Crystal; Symmetry; System; Functional; Remark; Result; measured
TaGeH; P-6m2; -; DFT (r2SCAN); -; K_0 180 GPa; -
TbScAgGa3; P3m1; (11-20) surface; DFT (r2SCAN); -; surface energy γ 1.35 J m-2; -
BaY2Se4; Pnma; -; r2SCAN+rVV10; -; "calculated density 5.21 g/cc; E_hull (compound itself excluded from the hull) -73 meV/atom; crystal binding energy relative to isolated atoms 5.43 eV/atom"; density = 5.17 g/cm³ (CaFe2O4 type, X-ray)
Sc3InN2; P63/mmc; element: In, at: M; r2SCAN, harmonic; -; "min ω_opt(Γ) (r2SCAN, < 0 if imaginary) 59 cm-1; highest zone-centre mode frequency from r²SCAN, neglecting LO–TO splitting 547 cm-1; min. cell-doubling phonon freq. (r2SCAN, imaginary as negative) 33 cm-1; wavenumber of the largest imaginary mode at the r²SCAN level (written as negative, 0 if absent) 0 cm-1; maximum phonon frequency (r2SCAN) 559 cm-1; mean vibrational frequency from the r²SCAN functional 303 cm-1"; -
(2 1 1) beryllium diphosphide surface; I41/amd; -; r2SCAN+rVV10; -; surface energy γ 1.15 J m-2; -
(0001) D019 WIr3 surface; -; -; DFT (r2SCAN); -; work function φ 5.42 eV; -
(1 0 1) low-temperature tetragonal La2CoO4 surface; -; -; DFT (r2SCAN); may be polar; surface energy γ 1.15 J m-2; -
LaMgNi2Ge2 (lanthanum magnesium nickel germanide); P-3m1; -; linear response in r2SCAN; -; electron-phonon coupling constant λ (r2SCAN) 1.08; -